First-principles data

rhombohedral Y₂Hf₂N₃ (R-3m, #166) by DFT (r2SCAN) -> strain at the best match to ZnO(0001) that keeps its symmetry 2.9 %, smallest cell that fits ZnO(0001) within 2% 118 Å², strain at the best simple match to ZnO(0001) that keeps its symmetry 2.9 %, strain at the best simple match to ZnO(0001) 2.9 %